DFT results

Calculations on rhombohedral Sb with r²SCAN+rVV10 yield a net magnetic moment μ of 0.00 μB per atom.
With r²SCAN+rVV10, we obtain for Ag2HgSiS4 (I-42m) a ΔEf of -0.40 eV atom⁻¹.
With r2SCAN meta-GGA, we obtain for Hf3Sn (Cmcm) a ΔEf of -0.25 eV atom⁻¹.
Experimentally, KAlSi3O8 (P-1) has a thermal conductivity of 2.49 W/(m K) (microcline, polycrystal, 298 K). Calculations on microcline (KAlSi3O8) with Boltzmann equation in r²SCAN yield a fractional contribution of intermode tunnelling to κph at T = 300 K from the phonon Boltzmann equation in r2SCAN of 25.51 %, a κL anisotropy (max/min) at 300 K from the r²SCAN phonon BTE of 1.52, a smallest eigenvalue of the κL tensor at 300 K (r2SCAN-BTE) of 1.71 W/m-K, an average frequency-normalised phonon linewidth at 300 K (Boltzmann transport, r2SCAN) of 3.43 %, a BTE-calculated mean phonon thermal conductivity κph at 300 K using the r²SCAN functional of 2.20 W/m-K and a mean phonon thermal conductivity κph at 300 K and 20 nm grain size calculated with the r2SCAN functional of 1.71 W/m-K.
With r²SCAN+DMFT at 600 K with a fixed double counting, we obtain for FeCo3Ge (Cmcm) a sensitivity of the electrical resistivity to a factor-of-ten decrease in the assumed scattering rate of 5 %, a paramagnetic-state power factor at 600 K from dynamical mean-field theory of 0.5 μW/(cm K²) and an electronic contribution to the thermal conductivity of the paramagnetic phase at 600 K (DMFT) of 10.6 W/m-K.
With r²SCANh, we obtain for YAgTe2 (P-42_1m) a net magnetic moment μ of 0.00 μB per atom.
With G0W0 from HSE06 with spin-orbit coupling, we obtain for zinc blende SnGe a signed inversion gap at the G0W0 level (negative when bands are inverted) of -0.22 eV and an energy margin of the class assignment at the G0W0 level of 0.22 eV.
With r2SCAN meta-GGA, we obtain for Sc2Ni3Be (P6_3/mmc) a net magnetic moment μ of 0.00 μB per atom.